First-principles data

When La3AuZn2 [P4/mmm] is calculated with HSE12, the calculated band gap is 0.0 eV.